Computed values

vdW-DF run on Ti3Co (C2/m) finished: density of states within about 0.4 eV of the Fermi level = 1.290 states/eV per atom
r²SCAN run on Sc4Ru3Co (I4/mmm, no. 139) finished: density of states within about 0.4 eV of the Fermi level = 0.751 states/eV per atom
MS-PBEl run on Ca3Ag2Al9 (C2/m), Ge substituting for Al (8-fold site), 1 in 18 finished: density of states within about 0.4 eV of the Fermi level = 0.311 states/eV per atom
PBEsol run on La6AsP2Te3 (P-1, no. 2), S atom occupying a P lattice site, substitution level 1/8 finished: density of states within about 0.4 eV of the Fermi level = 0.428 states/eV per atom
AM05 run on Cu2InO4 (I41/a, no. 88), neutral vacant Cu site, simulation box of 28 atoms finished: density of states within about 0.4 eV of the Fermi level = 0.279 states/eV per atom, net spin moment of the cell = 0.000 μB, largest spin moment on one atom = 0.001 μB
PBEsol run on HfZr2TiN4 (P3m1) finished: density of states within about 0.4 eV of the Fermi level = 0.286 states/eV per atom
HISS run on Sc2ZrAl6 (P6/mmm, no. 191), neutral antisite Al on the Zr sublattice, simulation box of 54 atoms finished: density of states within about 0.4 eV of the Fermi level = 0.270 states/eV per atom
OFR2 run on CuAuLi8 (I41/a, no. 88) finished: density of states within about 0.4 eV of the Fermi level = 0.367 states/eV per atom
HSE06 run on NbPdSi (Pnma, no. 62), Pb atom occupying a Nb lattice site, 25% Pb substitution finished: density of states within about 0.4 eV of the Fermi level = 0.395 states/eV per atom
PBEsol run on ordered Ta0.2Nb0.8N (Cm, no. 8) finished: density of states within about 0.4 eV of the Fermi level = 0.147 states/eV per atom
SOGGA run on Rh2Ge (Pnma, no. 62) finished: density of states within about 0.4 eV of the Fermi level = 0.723 states/eV per atom
HSE06 run on SrMg4La (F-43m), Zn substituting for Mg, 1 in 16 finished: density of states within about 0.4 eV of the Fermi level = 0.648 states/eV per atom